Computed values

Calculations on the vapor-phase ligand metathesis of VCl₄ with Si₂H₆ giving VHCl₃ and SiH₃SiH₂Cl with transition-state theory with Eckart tunneling on ωB97M-V//ωB97X-D3(BJ) (remark: not checked against measurements) yield a decadic logarithm of the reaction rate constant in cm³ per molecule per second at 100 °C in the high-pressure limit of -28.4, a decadic logarithm of the reaction rate constant in cm³ per molecule per second at 200 °C in the high-pressure limit of -25.3, a decadic logarithm of the reaction rate constant in cm³ per molecule per second at 300 °C in the high-pressure limit of -23.3 and a decadic logarithm of the reaction rate constant in cm³ per molecule per second at 400 °C in the high-pressure limit of -21.8.

Calculations on the reaction Ni(tmeda)Cl2* → Ni(CH3N(CH3)CH2CHN(CH3)CH3)Cl2* + H* on Al/Ni-terminated NiAl(110) precovered with 3.0 CH3CH(CH2)CH3 per nm² (1.64 nm² cell, tmeda: tetramethylethylenediamine) with harmonic transition-state theory on RPBE//rev-vdW-DF2 (remark: the layer rearranges into a higher form than its reference, and a lower one may exist; may be too fast, as any rise to the separated fragments isn't counted; may be bound too weakly, as this method favours another spin; the reactant is unbound in this method, so this means little) yield a decadic logarithm of the forward rate coefficient in s⁻¹ at 200 °C of -24.8, a decadic logarithm of the forward rate coefficient in s⁻¹ at 300 °C of -18.3 and a decadic logarithm of the forward rate coefficient in s⁻¹ at 400 °C of -13.8.

With PBEsol on rescaled r²SCAN geometries, we obtain for the N-S pair (interstitial N and S on Mo's site) in Mo in Im-3m (108-site supercell, 3.66 Å apart, sharing no host neighbours, N beside 4 Mo) (remark: not checked against measurements; the interaction reaches far, so further shells and periodic images may matter) an E_bind (> 0 attractive, < 0 repulsive) of 0.242 eV.

Calculations on the recoil ejection of Cl from the surface of rearranged form of bare monoclinic HfO2(001), then modified (added HCl: 0.9 per nm²) (Cl knocked outward at 0° to the surface normal, starting 0.86 Å below the highest atom, 2 Cl-Hf bonds to the substrate, 1.06 nm² supercell at 0 K) with r²SCAN (remark: not checked against measurements) yield an E_removal (neutral Cl to infinite separation, unrelaxed) of 5.91 eV.

With ωB97X-D3(BJ), we obtain for the gas-phase protolysis MoH2Cp2 + HBr → MoHCp2Br + H2 a d(Mo–Br) of the new bond in the first product of 2.60 Å, a Mayer's bond order for the new molybdenum-bromine bond in the first-listed product of 0.81, a Hirshfeld charge q(Mo) in the first product of 0.42 e, a bond length d_H-H (new bond in product 2) of 0.76 Å and a MBO of the newly formed H–H bond in the second product of 1.00.

Calculations on the H₃O⁺-assisted cleavage of the Si–N bond of Si(NH₂)₂F-NHSiH₃ (a Si3N4 model cluster) by H₃PO₄ in water (microsolvated by 3 additional H2O, c(preassociated etchant) = 1 mol/L, associative path) with PBE0-D3(BJ)/SMD//B3LYP-D4 (remark: this method missed its lab check; in ωB97M-V/SMD it lies below a neighboring minimum, so is no barrier from that side) yield a ΔG of TS1 for Si-O bond formation at 25 °C with respect to the separate reactants of -8.3 kJ/mol.

Calculations on an O atom (in O2Ru; bonded to Ru, and to Si of the surface) of reacted RuO4 (split into ClO2Ru (with Cl from the slab, on Si) and 2 × O (on Si)) on Cl-terminated Si(111) (one Cl per top-layer Si atom) (adsorption density 0.87 nm⁻²) with r²SCAN on r²SCAN+rVV10 geometries (remark: other products may be lower) yield a ground-state q_Bader(O) of -1.32 e.

Calculations on Li_Ge in rutile GeO₂ in P4₂/mnm with DD-RSH-CAM yield a zero-phonon line (ZPL) for electron capture at q = -2 of 2.50 eV, a reorganisation energy λ for electron capture by a centre of charge -2 of 1.59 eV, an avg. phonon energy (e⁻ capture at q = -2) of 60 meV, a Huang–Rhys factor (lower bound) for electron capture in the -2 charge state of 26.3, a classical barrier for nonradiative electron capture in the -2 charge state of 0.13 eV and an Eem (radiative e⁻ capture, initial charge -2) of 0.91 eV.

With r²SCAN+rVV10 on rev-vdW-DF2 geometries, we obtain for an ordered monolayer of the alcohol C12H26O (R-OH → RO* + ½ H2, R = dodecyl) on bare TiN(100) (remark: this kind of calculation missed its lab check) a surface coverage that minimizes the energy per molecule (out of 3.2, 3.74 and 4.48) of 3.20 molecules/nm².

Calculations on a Zn atom (bonded to 4 O at 1.90 to 2.06 Å) in amorphous ternary oxide containing gallium and zinc in a mole ratio of 2 to 1 (non-defective cell, melt-quench realization 3) with HSE06 on r²SCAN geometries (remark: such values missed their lab check; a learned potential made the glass; the sign means little, as η is near 1) yield a C_Q (e²qQ/h) of ⁶⁷Zn of -19.8 MHz.

Calculations on Sn in I4₁/amd (tI4 β-Sn-type structure, tension along [001] under uniaxial stress) with r²SCAN (remark: past the first instability in r2SCAN) yield a tensile Cauchy stress σ at a strain of 5% of 2.64 GPa, a tensile Cauchy stress σ at a strain of 7.5% of 3.30 GPa, a tensile Cauchy stress σ at a strain of 10% of 3.73 GPa, a tensile Cauchy stress σ at a strain of 12.5% of 3.97 GPa, a tensile Cauchy stress σ at a strain of 15% of 4.03 GPa and a tensile Cauchy stress σ at a strain of 17.5% of 3.91 GPa.

With r²SCAN, we obtain for an added hydrogen atom in amorphous Ru₇₀Ta₃₀ (in one cell, at the most stable site, with nearby atoms Ru 1.79, Ru 1.88, Ta 2.11, Ta 2.24 Å away, without zero-point energy) (remark: this method missed its lab check on diffusion barriers; a learned potential made the glass) an energy change per atom on dissolving from H₂ gas into the most stable site of -0.11 eV.

With r²SCAN, we obtain for a Ga atom (bonded to 4 O; 3.20 Å from the defect) at an O vacancy holding one H (charge -1; as H on metal; the missing O was bonded to 3 Ga; nearest metals Ga at 1.6 Å, Ga at 1.9 Å, Ga at 2.1 Å, Ga at 3.2 Å and Ga at 3.4 Å) in amorphous Ga2O3 (remark: not checked against measurements; a learned potential made the glass; metals trap two of the electrons; without the cell's charged background, about 0.2 eV higher per unit of positive charge; with the core hole its sign may differ) an initial-state Ga 1s core-level binding energy shift relative to the Ga average in the defect-free film of 0.26 eV and a Ga 1s BE shift (initial state only, same atom, defective minus pristine) of 0.13 eV.

Calculations on P on O's site in HfSiO4 in I41/amd with DD-RSH-CAM (remark: a further charge may be stable; this method missed its lab check) yield a highest stable charge state of 7 e.

With HSE06 on r²SCAN geometries, we obtain for an O atom (bonded to 1 Ga and 3 Zn; 2.73 Å from the defect) at interstitial H (charge +1; as a hydroxyl; nearest metals Ga at 2.4 Å, Zn at 2.5 Å, Zn at 2.6 Å, Zn at 2.8 Å and Ga at 2.9 Å) in amorphous ternary oxide containing gallium and zinc in a mole ratio of 1 to 2 (remark: such values missed their lab check; a learned potential made the glass; includes a lasting rearrangement of the glass) a ¹⁷O quadrupolar coupling constant C_Q of -3.32 MHz.

With harmonic transition-state theory on optB88-vdW//rev-vdW-DF2, we obtain for the reaction cyclo[CCCH2CHCHCHCHCH]* → cyclo[CCCH2CHCCHCHCH]* + H* on Rh(100) (remark: the same calculation in rev-vdW-DF2 missed its lab check on barriers) a decadic logarithm of the forward rate coefficient in s⁻¹ at 200 °C of 7.8, a decadic logarithm of the forward rate coefficient in s⁻¹ at 300 °C of 8.7, a decadic logarithm of the forward rate coefficient in s⁻¹ at 400 °C of 9.4 and a 300 °C reverse rate constant per site at unit coverages, log10(k/s⁻¹) of 8.3.